DFT results

TiPtS2Se2 in P2/m was studied in MACE-MPA-0+D3(BJ) (machine-learned potential), where its formation enthalpy equals -0.8 eV/atom.
Within PBE, TaInSe2 in #187 (+4.5% [0001]/[1-100] shear strain) is found to have a mean density of states in a window of roughly ±0.2 eV centred on E_F of 0.457 states/eV per atom, a Fermi velocity averaged over the Fermi surface of 4.466 10⁵ m/s, an E_strained − E_unstrained of 0.578 meV atom⁻¹ and a shearing stress (τ) of 0.150 GPa.
Within PBEsol, KLaHfScO6 in #216 is found to have a ρ of 6.067 g/cm3, a mean distance to the closest neighbouring atom of 2.207 Å, an a-axis length of 8.166 Å and an average Sc-site bond length (6 nearest neighbors) of 2.048 Å.
TiNiGeSi in #6 (+1.6% isotropic strain within the (001) plane) was studied in PBEsol, where its a-axis length equals 6.037 Å, its lattice parameter b equals 2.930 Å, its unit-cell edge length c equals 6.403 Å, its ρ equals 6.081 g/cm3, its mean distance to the closest neighbouring atom equals 2.425 Å and its d_min(Ti–first shell) equals 2.578 Å.
Within PBEsol, Fe3Co4Ni2Sn3 in #164 is found to have a mean density of states in a window of roughly ±0.4 eV centred on E_F of 0.953 states/eV per atom, a spin polarization ratio near the Fermi energy of -54.48 % and a highest spin moment of any atom of 2.904 μ_B.
Within r²SCAN+rVV10, W3MoSSe7 in P3m1 is found to have a theoretical electronic band gap of 1.0 eV.
Within SevenNet-0+D3(BJ) (machine-learned potential), In4PSb3 in #115 (remark: without LO-TO splitting) is found to have an ω_max(Γ) of 269 1/cm.
Co6HfZr2Si6 in #12 (uniaxial strain ε = +0.75% along [100]) was studied in PBE, where its d_max from Si to its first coordination shell equals 2.366 Å and its average lateral strain equals -0.201 %.